DFT results

We ran r2SCAN+rVV10 on CsTlTe3 [Imm2] and found that its theoretical least direct gap is 1.15 eV.
We ran r2SCAN on MoTa₃C₄ [No. 166] and found that its volume is 11.1 Å³ per atom.
When Ti₂BC [No. 12] is calculated with r2SCAN, the volume is 10.7 Å³ per atom.
We ran HSE06 with spin-orbit coupling on Cd₃IBr₅ [No. 8] and found that its share of the conduction edge's spins on one axis in HSE06 is 51 %, its spin splitting at the conduction edge in HSE06 is 0.000 meV, its band gap with spin-orbit coupling in HSE06 is 3.52 eV, its share of the valence edge's spins on one axis in HSE06 is 99 %, its spin splitting at the valence edge in HSE06 is 7 meV and its Rashba coefficient of the conduction edge in HSE06 is 0.09 eV Å.